According to r2SCAN, Ca₂NbPt₃Ge₄ (space group P4̄m2) has a calcium 3d density of states at the Fermi energy per eV per calcium atom of 0.21, a niobium 4d density of states at the Fermi energy per eV per niobium atom of 0.86, a platinum 5d density of states at the Fermi energy per eV per platinum atom of 0.29, a germanium 4s density of states at the Fermi energy per eV per germanium atom of 0.046 and a germanium 4p density of states at the Fermi energy per eV per germanium atom of 0.30.

At the r2SCAN level, NbMoGe (space group Pnma) shows a niobium 4d density of states at the Fermi energy per eV per niobium atom of 0.91, a molybdenum 4d density of states at the Fermi energy per eV per molybdenum atom of 0.93, a germanium 4s density of states at the Fermi energy per eV per germanium atom of 0.011 and a germanium 4p density of states at the Fermi energy per eV per germanium atom of 0.094.

At the r2SCAN level, Y₂Pd₄InSi₃ (space group P4̄m2) shows an yttrium 4d density of states at the Fermi energy per eV per yttrium atom of 0.72, a palladium 4d density of states at the Fermi energy per eV per palladium atom of 0.27, an indium 5s density of states at the Fermi energy per eV per indium atom of 0.042, an indium 5p density of states at the Fermi energy per eV per indium atom of 0.31 and a silicon 3p density of states at the Fermi energy per eV per silicon atom of 0.44.

According to r2SCAN, Zr3NiIrPdAl3 (space group P-6) has a zirconium 4d density of states at the Fermi energy per eV per zirconium atom of 0.46, a nickel 3d density of states at the Fermi energy per eV per nickel atom of 0.25, an iridium 5d density of states at the Fermi energy per eV per iridium atom of 0.29, a palladium 4d density of states at the Fermi energy per eV per palladium atom of 0.15 and an aluminum 3p density of states at the Fermi energy per eV per aluminum atom of 0.23.

At the r2SCAN level, Li8SrCd4 (space group I4/mmm) shows a strontium 4d density of states at the Fermi energy per eV per strontium atom of 1.05 and a cadmium 4d density of states at the Fermi energy per eV per cadmium atom of 0.007.

At the r2SCAN level, Ni₄AuZn₅ (space group P4/mmm) shows a nickel 3d density of states at the Fermi energy per eV per nickel atom of 0.39, a gold 5d density of states at the Fermi energy per eV per gold atom of 0.099 and a zinc 3d density of states at the Fermi energy per eV per zinc atom of 0.008.

According to r2SCAN, HfTaPd₆ (space group P6₃/mmc) has a hafnium 5d density of states at the Fermi energy per eV per hafnium atom of 0.17, a tantalum 5d density of states at the Fermi energy per eV per tantalum atom of 1.17 and a palladium 4d density of states at the Fermi energy per eV per palladium atom of 0.10.

At the r2SCAN level, Fe3Rh4Ge (space group P4/mmm) shows an iron 3d density of states at the Fermi energy per eV per iron atom of 0.42, a rhodium 4d density of states at the Fermi energy per eV per rhodium atom of 0.30, a germanium 4s density of states at the Fermi energy per eV per germanium atom of 0.025 and a germanium 4p density of states at the Fermi energy per eV per germanium atom of 0.16.

According to r2SCAN, TaCrSi₄ (space group C2/m) has a tantalum 5d density of states at the Fermi energy per eV per tantalum atom of 0.63, a chromium 3d density of states at the Fermi energy per eV per chromium atom of 0.79 and a silicon 3p density of states at the Fermi energy per eV per silicon atom of 0.088.

At the r2SCAN level, Ca₃Ni₇Pd₂ (space group R3̄m) shows a calcium 3d density of states at the Fermi energy per eV per calcium atom of 0.14, a nickel 3d density of states at the Fermi energy per eV per nickel atom of 0.72 and a palladium 4d density of states at the Fermi energy per eV per palladium atom of 0.29.

According to r2SCAN, Y₂Cr₄Al₃C₃ (space group C2/c) has an yttrium 4d density of states at the Fermi energy per eV per yttrium atom of 0.29, a chromium 3d density of states at the Fermi energy per eV per chromium atom of 0.73, an aluminum 3p density of states at the Fermi energy per eV per aluminum atom of 0.18 and a carbon 2p density of states at the Fermi energy per eV per carbon atom of 0.16.

At the r2SCAN+rVV10 level, Rb₆NbP₄ (space group P6₃mc) shows a niobium 4d density of states at the Fermi energy per eV per niobium atom of 0.025 and a phosphorus 3p density of states at the Fermi energy per eV per phosphorus atom of 2.51.

According to r2SCAN, AgAu₂Sn₄ (space group C2/m) has a silver 4d density of states at the Fermi energy per eV per silver atom of 0.060, a gold 5d density of states at the Fermi energy per eV per gold atom of 0.075, a tin 5s density of states at the Fermi energy per eV per tin atom of 0.066 and a tin 5p density of states at the Fermi energy per eV per tin atom of 0.43.

At the r2SCAN level, Sc₆Pt₅Ag (space group Immm) shows a scandium 3d density of states at the Fermi energy per eV per scandium atom of 0.64, a platinum 5d density of states at the Fermi energy per eV per platinum atom of 0.26 and a silver 4d density of states at the Fermi energy per eV per silver atom of 0.076.

According to r2SCAN, CrMnIr6 (space group P4/mmm) has a chromium 3d density of states at the Fermi energy per eV per chromium atom of 0.52, a manganese 3d density of states at the Fermi energy per eV per manganese atom of 0.56 and an iridium 5d density of states at the Fermi energy per eV per iridium atom of 0.76.

At the r2SCAN level, Ce₃Pt₅Si (space group Imma) shows a cerium 5d density of states at the Fermi energy per eV per cerium atom of 0.52, a cerium 4f density of states at the Fermi energy per eV per cerium atom of 2.02, a platinum 5d density of states at the Fermi energy per eV per platinum atom of 0.19 and a silicon 3p density of states at the Fermi energy per eV per silicon atom of 0.29.

At the r2SCAN+rVV10 level, CsH₂Te (space group Cmcm) shows a hydrogen 1s density of states at the Fermi energy per eV per hydrogen atom of 0.006, a tellurium 5s density of states at the Fermi energy per eV per tellurium atom of 0.024 and a tellurium 5p density of states at the Fermi energy per eV per tellurium atom of 0.29.

According to r2SCAN, Cu₉Ag (space group Cmmm) has a copper 3d density of states at the Fermi energy per eV per copper atom of 0.092 and a silver 4d density of states at the Fermi energy per eV per silver atom of 0.056.

At the r2SCAN level, Mg₃PdCu₂ (space group P4/mmm) shows a palladium 4d density of states at the Fermi energy per eV per palladium atom of 0.17 and a copper 3d density of states at the Fermi energy per eV per copper atom of 0.062.

At the r2SCAN level, NiPt₆Cu₅ (space group P2/m) shows a nickel 3d density of states at the Fermi energy per eV per nickel atom of 1.15, a platinum 5d density of states at the Fermi energy per eV per platinum atom of 0.62 and a copper 3d density of states at the Fermi energy per eV per copper atom of 0.33.

At the r2SCAN level, ZrW2 (space group Fd-3m) shows a zirconium 4d density of states at the Fermi energy per eV per zirconium atom of 0.32 and a tungsten 5d density of states at the Fermi energy per eV per tungsten atom of 0.34.

According to r2SCAN, Ti₃Mn₂Al (space group P4/mmm) has a titanium 3d density of states at the Fermi energy per eV per titanium atom of 0.41, a manganese 3d density of states at the Fermi energy per eV per manganese atom of 0.42 and an aluminum 3p density of states at the Fermi energy per eV per aluminum atom of 0.18.

At the r2SCAN level, Sr₂ZnIn₄Ga₃ (space group P4̄m2) shows a strontium 4d density of states at the Fermi energy per eV per strontium atom of 0.23, a zinc 3d density of states at the Fermi energy per eV per zinc atom of 0.007, an indium 5s density of states at the Fermi energy per eV per indium atom of 0.058, an indium 5p density of states at the Fermi energy per eV per indium atom of 0.23, a gallium 4s density of states at the Fermi energy per eV per gallium atom of 0.034 and a gallium 4p density of states at the Fermi energy per eV per gallium atom of 0.22.

According to r2SCAN, Ca₂Pt₂Cu (space group C2/c) has a calcium 3d density of states at the Fermi energy per eV per calcium atom of 0.20, a platinum 5d density of states at the Fermi energy per eV per platinum atom of 0.16 and a copper 3d density of states at the Fermi energy per eV per copper atom of 0.11.

According to r2SCAN, Au₂Ga₃ (space group P3̄m1) has a gold 5d density of states at the Fermi energy per eV per gold atom of 0.10, a gallium 4s density of states at the Fermi energy per eV per gallium atom of 0.12 and a gallium 4p density of states at the Fermi energy per eV per gallium atom of 0.30.

According to r2SCAN, Mn₂CoGe (space group P4/mmm) has a manganese 3d density of states at the Fermi energy per eV per manganese atom of 0.25, a cobalt 3d density of states at the Fermi energy per eV per cobalt atom of 0.15, a germanium 4s density of states at the Fermi energy per eV per germanium atom of 0.046 and a germanium 4p density of states at the Fermi energy per eV per germanium atom of 0.29.

At the r2SCAN level, Ta₄GeB₂As (space group P6̄m2) shows a tantalum 5d density of states at the Fermi energy per eV per tantalum atom of 0.62, a germanium 4s density of states at the Fermi energy per eV per germanium atom of 0.029, a germanium 4p density of states at the Fermi energy per eV per germanium atom of 0.48, a boron 2p density of states at the Fermi energy per eV per boron atom of 0.11, an arsenic 4s density of states at the Fermi energy per eV per arsenic atom of 0.017 and an arsenic 4p density of states at the Fermi energy per eV per arsenic atom of 0.12.

According to r2SCAN, ScZr₃Pd₄ (space group I4/mmm) has a scandium 3d density of states at the Fermi energy per eV per scandium atom of 0.58, a zirconium 4d density of states at the Fermi energy per eV per zirconium atom of 1.25 and a palladium 4d density of states at the Fermi energy per eV per palladium atom of 0.25.

At the r2SCAN level, La₁₂Cu₅Ga (space group Immm) shows a lanthanum 5d density of states at the Fermi energy per eV per lanthanum atom of 1.42, a lanthanum 4f density of states at the Fermi energy per eV per lanthanum atom of 0.15, a copper 3d density of states at the Fermi energy per eV per copper atom of 0.13, a gallium 4s density of states at the Fermi energy per eV per gallium atom of 0.055 and a gallium 4p density of states at the Fermi energy per eV per gallium atom of 0.45.

According to r2SCAN, Pd₆BP (space group P3̄1c) has a palladium 4d density of states at the Fermi energy per eV per palladium atom of 0.31, a boron 2p density of states at the Fermi energy per eV per boron atom of 0.28 and a phosphorus 3p density of states at the Fermi energy per eV per phosphorus atom of 0.67.

According to r2SCAN, Mg₃FePt₄ (space group P4/mmm) has an iron 3d density of states at the Fermi energy per eV per iron atom of 0.68 and a platinum 5d density of states at the Fermi energy per eV per platinum atom of 0.17.

At the r2SCAN level, InIr₃Te₅ (space group P2/m) shows an indium 5s density of states at the Fermi energy per eV per indium atom of 0.008, an indium 5p density of states at the Fermi energy per eV per indium atom of 0.13, an iridium 5d density of states at the Fermi energy per eV per iridium atom of 0.27, a tellurium 5s density of states at the Fermi energy per eV per tellurium atom of 0.034 and a tellurium 5p density of states at the Fermi energy per eV per tellurium atom of 0.16.